DFT results

Sc2AsPO8 (I-4m2), neutral O vacancy (next to 1 P), 36-atom cell; BLYP; computed widest band gap in the vicinity of the Fermi level: 2.484 eV; computed electronic gap between occupied and empty levels: 2.484 eV
GaIn₃S₂Se₂ (No. 156); PBEsol+D3; computed widest band gap in the vicinity of the Fermi level: 0.462 eV; computed electronic gap between occupied and empty levels: 0.462 eV
STO (SrTiO₃) (No. 6), vanadium-for-Ti substitution, 1 out of 6; HSE03 (remark: doubtful); computed widest band gap in the vicinity of the Fermi level: 1.687 eV [observed: undoped SrTiO3 (Pm-3m): band gap 3.2 eV (298 K)]
CdTe₃Zn₂ (No. 186), In_Zn (site 1 of 2), 1 out of 12; DFT-r2SCAN (remark: doubtful); computed widest band gap in the vicinity of the Fermi level: 0.986 eV
AlN₄Y₃ (No. 166), O_N (next to 6 Y), 1 out of 16; DFT-PBEsol; computed widest band gap in the vicinity of the Fermi level: 0.292 eV; computed electronic gap between occupied and empty levels: 0.000 eV
GeSi₇ (No. 156), neutral Vac_Si (site 3 of 7), 32-atom simulation cell; HSE06@PBE (remark: doubtful: the cell, or its vacuum, may be too small for this result); computed widest band gap in the vicinity of the Fermi level: 1.057 eV; computed electronic gap between occupied and empty levels: 1.057 eV
AsCuN₂ (No. 122), Si_As, 1 out of 8; PBE+D3(BJ); computed widest band gap in the vicinity of the Fermi level: 0.317 eV; computed electronic gap between occupied and empty levels: 0.000 eV
PbSnSSe (R3m); DFT-PBE; computed widest band gap in the vicinity of the Fermi level: 0.240 eV; computed electronic gap between occupied and empty levels: 0.240 eV
tin diselenide (SnSe₂), neutral Vac_Sn in a sheet, with +0.5% equibiaxial in-plane strain applied to a 36-atom cell; DFT-HSE06; computed widest band gap in the vicinity of the Fermi level: 1.099 eV; computed electronic gap between occupied and empty levels: 1.099 eV
HfSSe (No. 156), P_S, 1 out of 9; PBE+D3(BJ); computed widest band gap in the vicinity of the Fermi level: 0.425 eV; computed electronic gap between occupied and empty levels: 0.000 eV
normal spinel cobalt gallate, neutral Vac_Ga, 28-atom simulation cell; DFT-r2SCAN; computed widest band gap in the vicinity of the Fermi level: 0.375 eV; computed electronic gap between occupied and empty levels: 0.000 eV [observed: undoped CoGa2O4 (spinel, Fd-3m): band gap 3.55 eV]
CdHgS₃Zn (No. 156), neutral Vac_S (next to 3 Cd and 1 Hg), +2% biaxial epitaxial strain on (0001) (ordered-phase indexing), 24-atom simulation cell; DFT-PBEsol; computed widest band gap in the vicinity of the Fermi level: 1.476 eV; computed electronic gap between occupied and empty levels: 1.476 eV
potassium nitrate (KNO₃) (No. 160); DFT-r2SCAN; computed widest band gap in the vicinity of the Fermi level: 3.524 eV; computed electronic gap between occupied and empty levels: 3.524 eV
Ga₆SSe₅, Cl_Se (site 5 of 5) in a sheet, 1 out of 15; DFT-r2SCAN; computed widest band gap in the vicinity of the Fermi level: 2.175 eV; computed electronic gap between occupied and empty levels: 0.000 eV
NbO₈ScSi₂ (No. 119), Ge_Si (site 1 of 2), 1 out of 6; DFT-HSE06; computed widest band gap in the vicinity of the Fermi level: 4.396 eV; computed electronic gap between occupied and empty levels: 4.396 eV
CuPt-ordered AlInP₂ (No. 160), neutral Vac_P (next to 1 Al and 3 In), 28-atom simulation cell; DFT-PBE; computed widest band gap in the vicinity of the Fermi level: 1.363 eV; computed electronic gap between occupied and empty levels: 0.000 eV [observed: Al0.5In0.5P (alloy, F-43m): smallest direct gap 2.61 eV (film, 6e+17 carriers per cm³, p-type cladding layer in laser structure, photoreflectance)]